Formula & Space group & Case & Functional & Remark & Result \\
\hline
1T-TaSe2 & No. 164 & nanosheet, 3 layers & PBE+D3(BJ) & - & average DOS within approximately ±0.2 eV of the Fermi level 0.507 states/eV per atom \\
Mg1 O1 & - & film with its surfaces parallel to the (110) planes, about 7 Å thick, with Ni for the outermost Mg & PBE & - & average DOS within approximately ±0.2 eV of the Fermi level 0.355 states/eV per atom; degree of spin polarisation around E_F -96.59 %; highest spin magnetic moment among all atomic sites 1.496 μB \\
NiAs-type NiBi & No. 194 & (10-10) facet, 14.2 Å film & LDA & doubtful: the k-mesh, or the interpolation on it, may be too coarse & average DOS within approximately ±0.2 eV of the Fermi level 0.738 states/eV per atom \\
Ta3 Zr2 & No. 166 & (0001) facet, 9.8 Å film & PBEsol & - & average DOS within approximately ±0.2 eV of the Fermi level 1.462 states/eV per atom \\
rock-salt TiN & Fm-3m & - & SCAN & - & average DOS within approximately ±0.2 eV of the Fermi level 0.410 states/eV per atom; mean carrier speed at the Fermi energy 7.313 10⁵ m/s \\
Fe1 Ni1 Pt2 & No. 47 & (110) facet, 8.6 Å film & PBE & - & average DOS within approximately ±0.2 eV of the Fermi level 1.080 states/eV per atom; degree of spin polarisation around E_F -47.89 %; highest spin magnetic moment among all atomic sites 3.141 μB \\
Ge2 Si2 Ta1 Ti1 & No. 5 & (100) facet, 6.4 Å film & PBEsol & - & average DOS within approximately ±0.2 eV of the Fermi level 0.567 states/eV per atom \\
Se1 Te1 Zr1 & No. 164 & nanosheet, 2 layers & PBE+D3(BJ) & - & average DOS within approximately ±0.2 eV of the Fermi level 0.246 states/eV per atom \\
rutile-type IrO2 & - & (100) facet, 9.0 Å film & PBEsol & - & average DOS within approximately ±0.2 eV of the Fermi level 0.688 states/eV per atom \\
TiNb3Ru6Al2 & P-3m1 & (10-10) surface, 3.8 Å film & rev-vdW-DF2 & - & average DOS within approximately ±0.2 eV of the Fermi level 0.879 states/eV per atom \\
Nb1 O4 Ti1 & No. 65 & - & LDA & - & average DOS within approximately ±0.2 eV of the Fermi level 0.591 states/eV per atom \\
bcc Mo & - & (110) facet, 20.1 Å film & r²SCAN & - & average DOS within approximately ±0.2 eV of the Fermi level 0.705 states/eV per atom \\
WMo2 & Fmmm & (001) surface, 13.3 Å film & LDA & - & average DOS within approximately ±0.2 eV of the Fermi level 0.782 states/eV per atom \\
rhombohedral Bi & R-3m & - & LDA & doubtful & average DOS within approximately ±0.2 eV of the Fermi level 0.045 states/eV per atom \\
Cu1 Ni1 Si1 & No. 216 & (110) facet, 9.5 Å film & PBE & - & average DOS within approximately ±0.2 eV of the Fermi level 0.473 states/eV per atom \\
Mg1 Ni2 P1 & No. 62 & (100) facet, 12.8 Å film & PBE & - & average DOS within approximately ±0.2 eV of the Fermi level 0.410 states/eV per atom \\
Mo1 Si6 Ti2 & No. 21 & - & PBE & - & average DOS within approximately ±0.2 eV of the Fermi level 0.294 states/eV per atom \\
rutile OsO2 & - & - & PBEsol & - & average DOS within approximately ±0.2 eV of the Fermi level 0.482 states/eV per atom \\
Au1 Cu1 Sb2 & No. 164 & (10-10) facet, 11.1 Å film & LDA & doubtful & average DOS within approximately ±0.2 eV of the Fermi level 0.328 states/eV per atom \\
TiNbB2 & Amm2 & (010) surface, 9.9 Å film & LDA & - & average DOS within approximately ±0.2 eV of the Fermi level 0.647 states/eV per atom \\
Co2 Ni1 Si6 & No. 164 & (10-10) facet, 13.1 Å film & PBEsol & - & average DOS within approximately ±0.2 eV of the Fermi level 0.368 states/eV per atom \\
ordered W0.8Mo0.2 & No. 166 & (0001) facet, 9.1 Å film & r²SCAN & - & average DOS within approximately ±0.2 eV of the Fermi level 0.676 states/eV per atom \\
Ga1 Sb1 & No. 119 & (100) facet, 16.6 Å film & PBE & - & average DOS within approximately ±0.2 eV of the Fermi level 0.437 states/eV per atom \\
NiAl & - & (110) film, about 8 Å thick & revPBE & - & average DOS within approximately ±0.2 eV of the Fermi level 0.530 states/eV per atom \\